Simulation summary

r²SCAN+rVV10 predicts that the (010) surface of Ag2NiGaF8 (Cmmm) (7.4 Å film) has a DOS near EF (about ±0.2 eV) of 0.290 states/eV per atom, a spin polarization ratio near the Fermi energy of 82.96 % and a largest single-site spin moment (m_max) of 1.527 Bohr magnetons. PBEsol gives WMo4Si3(101) surface (I4/mcm, No. 140) (6.6 Å thick) a DOS near EF (about ±0.2 eV) of 0.840 states/eV per atom. PBEsol predicts that CaNi4Sn6(001) surface (I-42m, No. 121) (9.4 Å thick) has a DOS near EF (about ±0.2 eV) of 0.520 states/eV per atom. LDA gives Zr4NiGa(101) surface (P4/mcc, No. 124) (4.1 Å thick) a DOS near EF (about ±0.2 eV) of 1.215 states/eV per atom. HSE06 gives Mg6Pt2Ag(10-11) surface (P-3m1, No. 164) (10.8 Å thick) a DOS near EF (about ±0.2 eV) of 0.363 states/eV per atom. HSE06 predicts that Zr4AuGa(101) surface (P4/mcc, No. 124) (8.4 Å thick) has a DOS near EF (about ±0.2 eV) of 0.726 states/eV per atom. PBEsol predicts that MgCu2Zn4(100) surface (I4/mmm, No. 139) (9.5 Å thick) (remark: doubtful) has a DOS near EF (about ±0.2 eV) of 0.252 states/eV per atom. BEEF-vdW predicts that a (110) film of Sc3Pd2Zn (about 9 Å thick) has a DOS near EF (about ±0.2 eV) of 0.820 states/eV per atom. HSE06 gives HfTa2Ge2(101) surface (P4/mbm, No. 127) (12.5 Å thick) a DOS near EF (about ±0.2 eV) of 0.321 states/eV per atom. r2SCAN predicts that Mn6Ga5Al(010) surface (Cmmm, No. 65) (11.4 Å thick) has a DOS near EF (about ±0.2 eV) of 0.442 states/eV per atom, a spin polarization ratio near the Fermi energy of -37.28 % and a largest single-site spin moment (m_max) of 3.908 Bohr magnetons. HSE06 gives Ti3Se4(110) surface (C2/m, No. 12) (13.3 Å thick) a DOS near EF (about ±0.2 eV) of 0.400 states/eV per atom. PBEsol gives Ba2InO4 (I4/mmm, No. 139) a DOS near EF (about ±0.2 eV) of 1.107 states/eV per atom. r²SCAN+SOC predicts that Mg3RhPt2(10-10) surface (P-3m1, No. 164) (11.4 Å thick) has a DOS near EF (about ±0.2 eV) of 0.390 states/eV per atom. PBEsol predicts that a (111) film of DyAl3 (thickness of about 7 Å, with substitution of the outermost Dy by La) has a DOS near EF (about ±0.2 eV) of 1.203 states/eV per atom and a largest single-site spin moment (m_max) of 4.763 Bohr magnetons. PBEsol predicts that VNiGe(010) surface (Pnma, No. 62) (5.4 Å thick) (remark: doubtful) has a DOS near EF (about ±0.2 eV) of 1.007 states/eV per atom, a spin polarization ratio near the Fermi energy of 5.93 % and a largest single-site spin moment (m_max) of 1.453 Bohr magnetons. r²SCAN+SOC predicts that BaCa3Pd (P6_3/mmc, No. 194) (remark: doubtful) has a DOS near EF (about ±0.2 eV) of 0.862 states/eV per atom. WC predicts that TaCu2Al(110) surface (P4mm, No. 99) (6.0 Å thick) has a DOS near EF (about ±0.2 eV) of 0.632 states/eV per atom. PBEsol gives alpha-CV2(110) surface (10.6 Å thick) a DOS near EF (about ±0.2 eV) of 0.873 states/eV per atom. r2SCAN predicts that BaAu2BiSb (P4/nmm, No. 129) has a DOS near EF (about ±0.2 eV) of 0.397 states/eV per atom. PBEsol predicts that RhCo4Ga5(110) surface (P4/mmm, No. 123) (6.1 Å thick) has a DOS near EF (about ±0.2 eV) of 0.768 states/eV per atom and a largest single-site spin moment (m_max) of 0.339 Bohr magnetons. HSE06 gives a (110) film of V4WRu (thickness of about 8 Å, with substitution of the outermost Ru by Os) a DOS near EF (about ±0.2 eV) of 0.619 states/eV per atom. vdW-DF-cx gives Zr2CoGa3(10-10) surface (P6_3/mmc, No. 194) (13.5 Å thick) a DOS near EF (about ±0.2 eV) of 0.969 states/eV per atom. HSE06 gives Mn2IrAl(110) surface (F-43m, No. 216) (4.1 Å thick) a DOS near EF (about ±0.2 eV) of 0.389 states/eV per atom, a spin polarization ratio near the Fermi energy of -33.77 % and a largest single-site spin moment (m_max) of 4.393 Bohr magnetons. r2SCAN gives Y4Ge2N (I4/mmm, No. 139) a DOS near EF (about ±0.2 eV) of 0.698 states/eV per atom.